Calculated properties

compound & space group & case & method & result \\
\hline
Rh & Fm$\bar{3}$m, cubic & K diffusing by the vacancy mechanism, on Rh's site, paired with a vacancy of Rh & r2SCAN & Bader charge on K at the saddle point 0.56 e; transition-state potassium magnetic moment 0 μB; relaxation volume at the saddle point 7.2 Å^3; closest K-Rh contact in the saddle-point configuration 2.66 angstrom \\
TaSi2 & P6222 & K migration by the vacancy mechanism, on Si's site, paired with a vacancy of Si & r2SCAN & net atomic charge of K from Bader analysis, lowest-energy state 0.49 e; local magnetic moment on K in the most stable configuration 0 μB; defect-induced volume change upon relaxation, lowest-energy state 9.8 Å^3; minimum K-Ta distance in the ground state 2.57 angstrom; minimum K-Si distance in the ground state 2.78 angstrom \\